Simulation summary

According to DFT (LDA), trigonal HfTi2S6 (space group No. 162) has a V/N of 18.5 Å^3/atom.